Within r²SCAN+rVV10//rev-vdW-DF2, MoCl3 adsorbed on Mo(110) (remark: the same calculation in rev-vdW-DF2 missed its lab check; some starts fell apart, so it may be short-lived) is found to have a surface binding energy of the adsorbate, Eb (negative if bound) of -4.88 eV and an E_form (ref. Mo(s), HCl(g), H₂(g)) of -4.19 eV.

Within rev-vdW-DF2//r²SCAN+rVV10, SiH₂Cl₂ adsorbed on the fluorinated m-ZrO₂(1̄11) surface with a surface F density of 18.0 nm⁻² (molecular adsorption, coverage 0.75 nm⁻²) (remark: not checked against measurements; the surface is metastable, as it has a lower form) is found to have an adsorption energy, negative when adsorption is favourable of -0.36 eV.

HBr adsorbed on OH-terminated amorphous SiO₂ (4.1 OH nm⁻²) (molecular adsorption, coverage 0.69 nm⁻²) was studied in CCSD(T)-corrected RPA+rSE//r²SCAN+rVV10 (remark: not checked against measurements; one small patch, and a learned potential made the glass; the surface is metastable, as it has a lower form), where its adsorption energy, negative when adsorption is favourable equals -0.34 eV.

H2 adsorbed on Ir(111) precovered with 3.9 C per nm² (1.03 nm² cell) was studied in r²SCAN+rVV10//rev-vdW-DF2 (remark: the same calculation in rev-vdW-DF2 missed its lab check on clean surfaces; an adsorbed state may be short-lived; only a state on top of the layer, and a chemisorbed one may have been missed), where its surface binding energy of the adsorbate, Eb (negative if bound) equals -0.04 eV.

Within r²SCAN+rVV10//rev-vdW-DF2, AlH(CH3)Br adsorbed on Al/Sc-terminated Al3Sc(111) (remark: the same calculation in rev-vdW-DF2 missed its lab check; some starts fell apart, so it may be short-lived) is found to have a surface binding energy of the adsorbate, Eb (negative if bound) of -1.95 eV and a formation energy relative to Al(s), HBr(g), CH₄(g) and H₂(g) of -1.90 eV.

Within RPBE-D3//r²SCAN+rVV10, SiF4 adsorbed on amorphous HfO2 with 6.7 OH per nm² (coverage 0.84 per nm², intact) (remark: not checked against measurements; one small patch, and a learned potential made the glass) is found to have an adsorption energy, negative when adsorption is favourable of -0.82 eV.

SO2 adsorbed on Si(100)-(2×1), with one Cl on each dimer atom (coverage 0.85 per nm², intact) was studied in RPBE-D3//r²SCAN+rVV10 (remark: not checked against measurements; at best metastable, as a reacted form is lower in r2SCAN+rVV10), where its adsorption energy, negative when adsorption is favourable equals -0.16 eV.

AlMe2Cl adsorbed on bare wurtzite ZnO(10-10) (coverage 0.75 per nm², intact) was studied in RPBE-D3//r²SCAN+rVV10 (remark: not checked against measurements; counts from the monomer, though the vapour can be largely dimers; at best metastable, as a reacted form is lower in r2SCAN+rVV10), where its adsorption energy, negative when adsorption is favourable equals -2.67 eV.

SiF₄/hydroxylated α-Al₂O₃(0001), bridging OH density 15.3 nm⁻² (molecular adsorption, coverage 0.73 nm⁻²) was studied in RPBE-D3//r²SCAN+rVV10 (remark: not checked against measurements; a bond of the surface opens), where its adsorption energy, negative when adsorption is favourable equals -0.49 eV.

Ga(NMe2)3 adsorbed on fluorinated bixbyite In2O3(111), with 10.1 F per nm² (molecular adsorption, coverage 0.56 nm⁻²) was studied in RPBE-D3//r²SCAN+rVV10 (remark: not checked against measurements; the gap nearly closes, so it's sensitive to the cell and method; one of several forms of this termination; counts from the monomer, though the vapour can be largely dimers; a bond of the surface opens), where its adsorption energy, negative when adsorption is favourable equals -2.51 eV.

CH₃CHO on δ-Ni₂Si(100), Ni-terminated, in the b < a < c axis setting was studied in optB88-vdW//rev-vdW-DF2 (remark: the same calculation in rev-vdW-DF2 missed its lab check), where its surface binding energy of the adsorbate, Eb (negative if bound) equals -0.97 eV and its formation energy relative to CH₄(g), H₂O(g) and H₂(g) equals 1.51 eV.

TiCl4 adsorbed on hydroxylated anatase TiO2(001), with 4.7 terminal OH per nm² (coverage 0.78 per nm², intact) was studied in RPBE-D3//r²SCAN+rVV10 (remark: not checked against measurements; the real surface's reconstruction is left out; a bond of the surface opens), where its adsorption energy, negative when adsorption is favourable equals -0.98 eV.

AlCl₃ on the bare MgO(100) surface (molecular adsorption, coverage 0.71 nm⁻²) was studied in rev-vdW-DF2//r²SCAN+rVV10 (remark: not checked against measurements; counts from the monomer, though the vapour can be largely dimers), where its adsorption energy, negative when adsorption is favourable equals -2.54 eV.

CoCp2 adsorbed on Ru(0001), with a full layer of H in fcc hollows (molecular adsorption, coverage 0.99 nm⁻²) was studied in vdW-DF2 (remark: not checked against measurements), where its adsorption energy, negative when adsorption is favourable equals -0.99 eV.

Within rev-vdW-DF2, atomic Br adsorbed on bare NiSi(010), in the setting Pnma, whose b is the shortest axis (coverage 0.89 per nm²) (remark: not checked against measurements; may include a relaxation of the slab itself; the thin slab distorts; the surface is metastable, as it has a lower form) is found to have an adsorption energy, negative when adsorption is favourable of -3.23 eV and a binding energy relative to ½ Br₂ (negative = more stable than ½ Br₂) of -1.99 eV.

N₂O on the bare RuAl(110) surface (molecular adsorption, coverage 1.00 nm⁻²) was studied in rev-vdW-DF2 (remark: the same calculation in r2SCAN+rVV10 missed its lab check; at best metastable, as a reacted form is lower in r2SCAN+rVV10), where its adsorption energy, negative when adsorption is favourable equals -1.11 eV.

Within r²SCAN+rVV10, H₂O/Cu(111), clean surface (molecular adsorption, coverage 1.14 nm⁻²) (remark: this method missed its lab check) is found to have an adsorption energy, negative when adsorption is favourable of -0.43 eV.

Within rev-vdW-DF2, EtSH adsorbed on bare θ-TaN(0001), ending in Ta (coverage 1.12 per nm², intact) (remark: the same calculation in r2SCAN+rVV10 missed its lab check; the surface is metastable, as it has a lower form; at best metastable, as a reacted form is lower in r2SCAN+rVV10) is found to have an adsorption energy, negative when adsorption is favourable of -2.16 eV.

SiMe4 adsorbed on hydroxylated bixbyite Y2O3(111), with 3.1 bridging OH per nm² (molecular adsorption, coverage 0.52 nm⁻²) was studied in rev-vdW-DF2//r²SCAN+rVV10 (remark: not checked against measurements), where its adsorption energy, negative when adsorption is favourable equals -0.47 eV.

Within rev-vdW-DF2, atomic S adsorbed on clean Co(0001) (surface coverage 1.19 /nm²) (remark: the same calculation in r2SCAN+rVV10 missed its lab check) is found to have an adsorption energy, negative when adsorption is favourable of -5.27 eV.

HfF₄ adsorbate on a bare m-WO₃(001) slab (molecular adsorption, coverage 0.92 nm⁻²) was studied in ωB97M-V//r²SCAN+rVV10 (remark: not checked against measurements; partly dissociated, with a bond stretched by over 18%), where its adsorption energy, negative when adsorption is favourable equals -1.99 eV.

Within optB88-vdW//rev-vdW-DF2, RhCl₃/RhAl(110) with mixed Al/Rh termination (remark: the same calculation in rev-vdW-DF2 missed its lab check; some starts fell apart, so it may be short-lived) is found to have a surface binding energy of the adsorbate, Eb (negative if bound) of -4.60 eV and an E_form (ref. Rh(s), HCl(g), H₂(g)) of -2.16 eV.

Within HSE06-D3//r²SCAN+rVV10, (benzene)(1,3-cyclohexadiene)ruthenium adsorbed on amorphous Si2N2O with 1.7 NH2, 3.4 OH and 3.4 NH per nm² (molecular adsorption, coverage 0.85 nm⁻²) (remark: not checked against measurements; one small patch, and a learned potential made the glass; the surface is metastable, as it has a lower form) is found to have an adsorption energy, negative when adsorption is favourable of -1.00 eV.

Within vdW-DF2, TiBr₄/CoSi₂(111), clean surface, Si-Co-Si trilayer termination (molecular adsorption, coverage 0.91 nm⁻²) (remark: not checked against measurements; partly dissociated, with a bond stretched by over 18%; at best metastable, as a reacted form is lower in r2SCAN+rVV10) is found to have an adsorption energy, negative when adsorption is favourable of -0.10 eV.